Simulation summary

At the HISS level, CsCuSe (space group Cmcm, #63) shows a computed max. energy gap near EF of 3.037 eV and a computed energy gap between occupied and unoccupied states of 3.037 eV.
According to r2SCAN meta-GGA, the (010) surface of Sc2S3 (space group Fddd) (7.7 Å film) has a VBM depth below vacuum of 5.71 eV.
At the rev-vdW-DF2 level, a neutral missing vanadium atom in VTa4NbC6 (space group P-3m1, #164) (48-atom cell) shows a DOS near EF (about ±0.4 eV) of 0.347 states/eV per atom.
According to GAM, TiSn2Pt2Se10 (space group P3m1, #156) has a computed energy gap between occupied and unoccupied states of 0.000 eV.